Calculated properties

Compound	Symmetry	Theory	Remark	E_form [eV/atom]
FeNiTe	P-3m1	HSE06+D3(BJ)	doubtful: it includes the strain energy of another functional's geometry	-0.25
ZrCoNi2Al4	P4/mmm	LAK	doubtful: it includes the strain energy of another functional's geometry	-0.39